First-principles data

interstitial H near the interface of amorphous HfO2 on amorphous In2O3, 0.5 Å into the amorphous HfO2 from interface 2, bonded to 1 O at charge +1, bonded to 2 In at charge -1 by DFT (r2SCAN) (remark: one site in one model; shallow levels aren't counted; its depth differs with its charge) -> stable charge state across the a-In2O3 band gap 1 e